Calculated properties

| Crystal | Space group | Theory | Remark | Result |
|---|---|---|---|---|
| monoclinic Ba₂CN₂Cl₂ | C2/m | PET-OMAD-S (machine-learned potential) | - | shear modulus (Hill average) 11.40 GPa; Young's modulus (Hill average) 31.07 GPa; Poisson's ratio (Hill average) 0.363; longitudinal speed of sound in a polycrystal 3.741 km/s; transverse speed of sound in a polycrystal 1.734 km/s; elastic Debye temperature 201.2 K |
| monoclinic Na₂SnZrSe₂S₂ | P2/m | SevenNet-l3i5 (machine-learned potential) | - | shear modulus (Hill average) 18.07 GPa; Young's modulus (Hill average) 46.24 GPa; highest zone-centre vibration of the computed cell 246.8 cm⁻¹; energy of mixing from Na2SnZrSe4 and Na2SnZrS4 in the P2/m structure 5.398 meV/atom; Poisson's ratio (Hill average) 0.280; longitudinal speed of sound in a polycrystal 3.824 km/s |
| tetragonal AgAuSn | I4mm | PET-MAD-S 1.6 (machine-learned potential) | - | shear modulus (Hill average) 10.52 GPa; Young's modulus (Hill average) 30.22 GPa; energy relative to the F-43m structure 29.77 meV/atom; Poisson's ratio (Hill average) 0.436 |
| hexagonal Nb₄Cu₃ | P6/mmm | PET-MAD-S 1.6 (machine-learned potential) | - | shear modulus (Hill average) 66.95 GPa; Young's modulus (Hill average) 177.6 GPa; elastic constant C11 261.4 GPa; elastic constant C12 131.0 GPa; elastic constant C13 107.7 GPa; elastic constant C33 315.7 GPa |
| monoclinic ordered Cu₂Sn₀.₅Ge₀.₅S₃ | Cm | DFT (PBEsol) | - | shear modulus (Hill average) 31.69 GPa; Young's modulus (Hill average) 84.21 GPa; highest zone-centre vibration of the computed cell 368.6 cm⁻¹; energy of mixing from Cu2GeS3 and Cu2SnS3 in the Imm2 structure 3.175 meV/atom; Poisson's ratio (Hill average) 0.329; longitudinal speed of sound in a polycrystal 5.132 km/s |
| trigonal Ge₆STe₅ | P-3m1 | MACE-MPA-0 (machine-learned potential) | - | shear modulus (Hill average) 31.42 GPa; Young's modulus (Hill average) 78.24 GPa; elastic constant C11 90.98 GPa; elastic constant C12 25.76 GPa; elastic constant C13 38.74 GPa; elastic constant C33 72.07 GPa |
| tetragonal B₃N₂P | I-4m2 | DFT (PBEsol) | - | shear modulus (Hill average) 252.7 GPa; Young's modulus (Hill average) 579.8 GPa; elastic constant C11 611.5 GPa; elastic constant C12 52.22 GPa; elastic constant C13 143.3 GPa |
| monoclinic AgHg₂GaSeS₃ | Cm | PET-OMAD-S (machine-learned potential) | - | shear modulus (Hill average) 17.13 GPa; Young's modulus (Hill average) 46.89 GPa; highest zone-centre vibration of the computed cell 321.0 cm⁻¹; energy of mixing from AgHg2GaSe4 and AgHg2GaS4 in the I-42m structure 2.873 meV/atom; Poisson's ratio (Hill average) 0.368; longitudinal speed of sound in a polycrystal 3.542 km/s |
| tetragonal LaMnPb | P4/nmm | SevenNet-0 (machine-learned potential) | not the ground state | shear modulus (Hill average) 14.28 GPa; Young's modulus (Hill average) 38.16 GPa; elastic constant C11 60.92 GPa; elastic constant C12 28.81 GPa; elastic constant C13 28.11 GPa; elastic constant C33 57.91 GPa |
| orthorhombic NbMo₂C₂N | Amm2 | PET-OMat-S (machine-learned potential) | - | shear modulus (Hill average) 212.0 GPa; Young's modulus (Hill average) 524.5 GPa; Poisson's ratio (Hill average) 0.237; longitudinal speed of sound in a polycrystal 8.580 km/s; transverse speed of sound in a polycrystal 5.036 km/s; elastic Debye temperature 754.5 K |
| Ca2La2AlGa3Si4 | Cm | PET-OMAD-S (machine-learned potential) | - | shear modulus (Hill average) 40.31 GPa; Young's modulus (Hill average) 100.4 GPa; highest zone-centre vibration of the computed cell 432.7 cm⁻¹; energy of mixing from CaLaAl2Si2 and CaLaGa2Si2 in the P-3m1 structure -11.63 meV/atom; Poisson's ratio (Hill average) 0.245; longitudinal speed of sound in a polycrystal 5.146 km/s |
| orthorhombic Na₂AgF₃ | Immm | SevenNet-l3i5+D3(BJ) (machine-learned potential) | - | shear modulus (Hill average) 19.41 GPa; Young's modulus (Hill average) 51.89 GPa; Poisson's ratio (Hill average) 0.337; longitudinal speed of sound in a polycrystal 4.274 km/s; transverse speed of sound in a polycrystal 2.120 km/s; elastic Debye temperature 297.4 K |
| rhombohedral Mg₇S₂Se₃Te₂ | R3m | PET-OMAD-S (machine-learned potential) | - | shear modulus (Hill average) 12.40 GPa; Young's modulus (Hill average) 33.96 GPa; elastic constant C11 63.89 GPa; elastic constant C12 34.95 GPa; elastic constant C13 30.09 GPa; elastic constant C33 71.29 GPa |
| monoclinic ordered Cd₀.₂Hg₀.₂Zn₀.₆S₀.₆Te₀.₄ | Cm | PET-OMat-S (machine-learned potential) | - | shear modulus (Hill average) 21.22 GPa; Young's modulus (Hill average) 55.70 GPa; highest zone-centre vibration of the computed cell 293.3 cm⁻¹; energy of mixing from Cd2Zn3S3Te2 and Hg2Zn3S3Te2 in the Cm structure 1.004 meV/atom; Poisson's ratio (Hill average) 0.312; longitudinal speed of sound in a polycrystal 3.762 km/s |
| rhombohedral Ba₂PBr | R-3m | PET-OMat-S (machine-learned potential) | - | shear modulus (Hill average) 14.63 GPa; Young's modulus (Hill average) 36.73 GPa; elastic constant C11 49.56 GPa; elastic constant C12 14.93 GPa; elastic constant C13 15.33 GPa; elastic constant C33 36.55 GPa |
| trigonal Cd₅HgSTe₅ | P3m1 | Stillinger-Weber (force field) | - | shear modulus (Hill average) 20.86 GPa; Young's modulus (Hill average) 54.24 GPa; elastic constant C11 74.56 GPa; elastic constant C12 32.31 GPa; elastic constant C13 28.80 GPa; elastic constant C33 78.76 GPa |
| RhGa2 | I4/mcm | PET-OMAD-S (machine-learned potential) | - | shear modulus (Hill average) 39.26 GPa; Young's modulus (Hill average) 104.2 GPa; elastic constant C11 125.2 GPa; elastic constant C12 94.32 GPa; elastic constant C13 65.52 GPa; elastic constant C33 208.9 GPa |
| rhombohedral Zn₂AlBiO₆ | R3 | MACE-MPA-0 (machine-learned potential) | - | shear modulus (Hill average) 38.13 GPa; Young's modulus (Hill average) 105.3 GPa; elastic constant C11 273.6 GPa; elastic constant C12 127.1 GPa; elastic constant C13 85.95 GPa; elastic constant C33 203.6 GPa |
| monoclinic SbGa₃NAs₃ | Pm | MACE-MPA-0 (machine-learned potential) | doubtful: it relaxed to a cell whose proportions differ from the given one's by over 8% | shear modulus (Hill average) 16.15 GPa; Young's modulus (Hill average) 43.80 GPa; Poisson's ratio (Hill average) 0.356; longitudinal speed of sound in a polycrystal 3.670 km/s; transverse speed of sound in a polycrystal 1.736 km/s; elastic Debye temperature 207.3 K |
| monoclinic SrN₃Cl | P2₁/m | N12 | - | shear modulus (Hill average) 22.74 GPa; Young's modulus (Hill average) 57.86 GPa; highest zone-centre vibration of the computed cell 2331 cm⁻¹; Poisson's ratio (Hill average) 0.273; longitudinal speed of sound in a polycrystal 4.716 km/s; transverse speed of sound in a polycrystal 2.637 km/s |
| tetragonal ordered LiIn₀.₅Al₀.₅Se₂ | I-4 | PET-MAD-S 1.6 (machine-learned potential) | - | shear modulus (Hill average) 17.63 GPa; Young's modulus (Hill average) 45.43 GPa; elastic constant C11 49.76 GPa; elastic constant C12 24.13 GPa; elastic constant C13 30.81 GPa; elastic constant C33 53.03 GPa |
| Al3As2Sb | Imm2 | DFT (PBEsol) | - | shear modulus (Hill average) 35.38 GPa; Young's modulus (Hill average) 89.83 GPa; Poisson's ratio (Hill average) 0.270; Vickers hardness (empirical estimate) 5.342 GPa; longitudinal speed of sound in a polycrystal 5.340 km/s |
| rhombohedral CsBa₂O₆I | R3 | SevenNet-0 (machine-learned potential) | - | shear modulus (Hill average) 18.24 GPa; Young's modulus (Hill average) 48.29 GPa; elastic constant C11 73.66 GPa; elastic constant C12 31.29 GPa; elastic constant C13 31.33 GPa; elastic constant C33 74.95 GPa |
| trigonal CaH₂CdO₂Cl₂ | P3m1 | BEEF-vdW | - | shear modulus (Hill average) 11.98 GPa; Young's modulus (Hill average) 31.23 GPa; elastic constant C11 73.58 GPa; elastic constant C12 30.91 GPa; elastic constant C13 15.74 GPa |
| orthorhombic HfTiC | Pmn2₁ | PET-OMat-S (machine-learned potential) | - | shear modulus (Hill average) 107.8 GPa; Young's modulus (Hill average) 266.4 GPa; Poisson's ratio (Hill average) 0.236; longitudinal speed of sound in a polycrystal 5.928 km/s; transverse speed of sound in a polycrystal 3.483 km/s; elastic Debye temperature 467.6 K |
| Rb2Ag2ThS4 | C2/m | PET-OMat-S (machine-learned potential) | - | shear modulus (Hill average) 15.52 GPa; Young's modulus (Hill average) 40.26 GPa; Poisson's ratio (Hill average) 0.297; longitudinal speed of sound in a polycrystal 3.250 km/s; transverse speed of sound in a polycrystal 1.745 km/s; elastic Debye temperature 193.3 K |
| La3GaO | Pm-3m | PET-OMAD-S (machine-learned potential) | - | shear modulus (Hill average) 21.32 GPa; Young's modulus (Hill average) 57.67 GPa; elastic constant C11 121.1 GPa; elastic constant C12 37.34 GPa; elastic constant C44 13.07 GPa; Poisson's ratio (Hill average) 0.353 |
| hexagonal CuTaSn | P6₃/mmc | PET-OMat-S (machine-learned potential) | - | shear modulus (Hill average) 36.34 GPa; Young's modulus (Hill average) 100.0 GPa; Poisson's ratio (Hill average) 0.376 |
| rhombohedral RbOsF₆ | R-3m | SevenNet-l3i5 (machine-learned potential) | - | shear modulus (Hill average) 7.69 GPa; Young's modulus (Hill average) 20.45 GPa; elastic constant C11 34.09 GPa; elastic constant C12 17.54 GPa; elastic constant C13 10.93 GPa; elastic constant C33 33.22 GPa |
| rhombohedral Na₂ScO₆Br | R-3 | MACE-MPA-0 (machine-learned potential) | - | shear modulus (Hill average) 49.39 GPa; Young's modulus (Hill average) 128.2 GPa; elastic constant C11 196.4 GPa; elastic constant C12 75.97 GPa; elastic constant C13 65.98 GPa; elastic constant C33 152.8 GPa |
| monoclinic K₂CaTiS₄ | P2/m | PET-OMat-S (machine-learned potential) | - | shear modulus (Hill average) 27.08 GPa; Young's modulus (Hill average) 67.17 GPa; Poisson's ratio (Hill average) 0.240; longitudinal speed of sound in a polycrystal 5.577 km/s; transverse speed of sound in a polycrystal 3.261 km/s; elastic Debye temperature 373.3 K |
| triclinic Li₆Br₂I₃Cl | P1 | DFT (PBEsol) | - | shear modulus (Hill average) 5.87 GPa; Young's modulus (Hill average) 15.96 GPa; highest zone-centre vibration of the computed cell 360.1 cm⁻¹; energy of mixing from Li3BrI2 and Li3BrCl2 in the Imm2 structure 6.132 meV/atom; Poisson's ratio (Hill average) 0.359; longitudinal speed of sound in a polycrystal 2.909 km/s |